Simulation summary

DFT (PBEsol) gives a thin (110)-oriented layer of Ta2AuAl (about 8 Å thick, with Ga for the outermost Al) a work function of 4.60 eV. r2SCAN+D3(BJ)-ATM predicts that the (0 0 1) surface plane of Ti2IrRh (space group Cmcm) (8.5 Å film) has a work function of 4.47 eV. hybrid DFT (HSE06) predicts that the (11-20) surface plane of BaNi3 (space group R-3m) (12.2 Å film) has a work function of 2.75 eV. hybrid DFT (HSE06) predicts that the (11-20) surface plane of Co5Cu (space group P-6m2) (6.2 Å film) (remark: doubtful: the run may have ended in a false, metastable or unconverged electronic or spin state) has a work function of 4.36 eV. HSE12s predicts that the (0 0 1) surface plane of La3FeC3 (space group Cmcm) (8.2 Å film) (remark: doubtful) has a work function of 3.03 eV. DFT (r2SCAN) gives the (0 1 0) surface plane of TiNbMoCo (space group Imm2) (4.3 Å film) a work function of 3.95 eV. DFT (r2SCAN) predicts that the (1 0 0) surface plane of Zr2WGe2 (space group P4/mbm) (13.6 Å film) has a work function of 3.98 eV. DFT (PBEsol) predicts that the (100) surface of ScTiN (space group Pnma) (5.3 Å film) (remark: doubtful: the cells may differ in a second way, such as a distortion that only some of them made, so their differences needn't come from the stated change) has a work function of 3.29 eV. hybrid DFT (HSE06) predicts that the (100) surface of FePt2Ni6 (space group C2/m) (7.7 Å film) has a work function of 4.27 eV. HSE12 predicts that the (100) surface of SrLaNiO4 (space group I4mm) (5.7 Å film) (remark: doubtful: this k-mesh is coarse for a metal) has a work function of 4.68 eV. r2SCAN+SOC predicts that the (1 0 0) surface plane of Zr2ZnAl (space group I4/mmm) (8.6 Å film) has a work function of 3.79 eV. r2SCAN+rVV10 predicts that the (1 1 0) surface plane of Ni5In3Sn2 (space group Cmcm) (7.9 Å film) has a work function of 4.41 eV. DFT-LDA predicts that the (1 0 0) surface plane of MnPt7Si2 (space group I4/mmm) (3.9 Å film) (remark: not the ground state) has a work function of 5.35 eV. PBEsol+SOC gives a thin (001)-oriented layer of YScSb2 (about 8 Å thick ({110} on the underlying cubic axes)) a work function of 3.96 eV. DFT-LDA gives the (100) surface of CoSe2 (space group C2/m) (8.8 Å film) a work function of 5.36 eV. DFT (r2SCAN) predicts that the (11-20) surface plane of LaPdSi (space group P63/mmc) (6.3 Å film) has a work function of 3.46 eV. optB88-vdW gives the (11-20) surface of HgAs2 (space group P-3m1) (5.5 Å film) a work function of 4.27 eV. hybrid DFT (HSE06) gives the (1 1 0) surface plane of Ni3AgAl4 (space group P4/mmm) (10.2 Å film) (remark: doubtful) a work function of 4.69 eV. hybrid DFT (HSE06) predicts that the (10-10) surface plane of Y3PTe2 (space group P-3m1) (10.7 Å film) has a work function of 3.48 eV. MS-B86bl predicts that the (0 0 1) surface plane of Pd4Al (space group P213) (13.2 Å film) has a work function of 4.49 eV. hybrid DFT (HSE06) gives the (10-10) surface plane of Pt3Cu (space group R-3m) (5.5 Å film) a work function of 5.36 eV. r2SCAN+SOC gives the (1 1 0) surface plane of half-Heusler HfPtPb (11.3 Å film) a work function of 4.23 eV. HISS predicts that the (1 1 0) surface plane of W3RuIr2 (space group P4/mmm) (7.8 Å film) has a work function of 4.90 eV. HSE12s+SOC gives the (11-20) surface plane of SrPtZn (space group P-6m2) (6.5 Å film) a work function of 3.25 eV. DFT (r2SCAN) gives a thin (110)-oriented layer of MgZr2Pt (about 12 Å thick) a work function of 3.88 eV. AM05 predicts that Br substituting for S in a sheet of GaSF (1 in 12) (remark: doubtful) has a work function of 2.88 eV. HISS gives the (10-10) surface plane of ScCuGe (space group P-62m) (22.3 Å film) a work function of 3.03 eV. hybrid DFT (HSE06) gives the (0 1 0) surface plane of CoPdNi3 (space group Cm) (6.4 Å film) (remark: doubtful: the cells may be in different spin or electronic states, so their differences needn't come from the stated change) a work function of 4.10 eV. rMS-RPBEl gives the (001) surface of Pd5AuAl6 (space group P2/m) (19.5 Å film) a work function of 4.67 eV. DFT (PBEsol) gives the (1 0 0) surface plane of Ti2Ta5 (space group I4/mmm) (6.5 Å film) (remark: doubtful: the cells may differ in a second way, such as a distortion that only some of them made, so their differences needn't come from the stated change) a work function of 3.88 eV. r2SCAN+D3(BJ)-ATM gives the (1 0 0) surface plane of Rh3Pt (space group I4/mmm) (7.6 Å film) a work function of 5.28 eV. hybrid DFT (HSE06) gives the (010) surface of Pd3AgTe (space group P21/m) (7.1 Å film) a work function of 4.83 eV.